Within r2SCAN+D3, Sc₂ZrS₅ (C2/m) is found to have a ΔHf of -2.0 eV per atom.

CsLi3Mn4Sb4 (I4mm) was studied in r2SCAN+rVV10, where its maximum atomic magnetic moment μ_max equals 4.19 μB, its μ0M equals 0.00 T and its energy by which FM order is favored over the best competing order equals -288.5 meV per magnetic atom.

MgZr₃ (Pm3̄m) was studied in DFT-r2SCAN, where its net spin moment equals 0.0 μB per atom.

Within r2SCAN+rVV10, RbTc₂O₃F₃ (Fdd2) is found to have a V/N of 15 A^3/atom.

CaMoF₆ (P1̄) was studied in r2SCAN+U, where its ρ equals 2.99 g/cm3.

Within DFT-PBE, CsBaIr (Pnma) is found to have a ρ of 7.27 g/cm3, a decomposition energy (negative if stable) of 281 meV per atom and a cohesive energy Ec of 3.06 eV per atom.

Within DFT-r2SCAN, NaOs2O6 (P21/m) (remark: the magnetic order is undecided) is found to have a maximum atomic magnetic moment μ_max of 0.24 μB, a μ0M of 0.00 T, a spin polarization ratio at the Fermi energy (absolute value) of 0.0 % and an energy by which FM order is favored over the best competing order of 0.0 meV per magnetic atom.

Within r2SCAN+U+rVV10, VF₃ (Pnma) is found to have a current spin polarization along the optimal direction of 0.0 %, a maximal altermagnetic spin-splitting energy of 0.00 eV, an average altermagnetic spin splitting of 0.000 eV and an altermagnetic (AM) stabilisation energy ΔE = min(E_non-AM) − min(EAM) of -12.4 meV per magnetic atom.